{"formula": "lautite (CuAsS)", "sg": "Pnma", "case": "(010) surface, 5.6 Å film", "xc": "PET-OMAD-S (machine-learned potential)", "E_surf [J/m2]": 0.44}
{"formula": "SnGeSSe", "sg": "R3m", "case": "(11-20) facet, d_slab = 6.0 Å", "xc": "LDA", "remark": "doubtful: it includes the strain energy of another functional's geometry", "E_surf [J/m2]": 0.52}